Task: estimate the HISS result for interstitial H near the interface of nitrided SiO2 on 4H-SiC(11-20) (3.8 Å into the 4H-SiC from interface 2, bonded to 1 C + 1 Si at charge +1, bonded to 3 Si at charge -1) (remark: one site in one model; a metastable level in HSE06; the same calculation in HSE06 missed its lab check).
Answer: defect level (+1/0) above EV of 4H-SiC 2.86 eV and defect level (0/-1) above EV of 4H-SiC 1.46 eV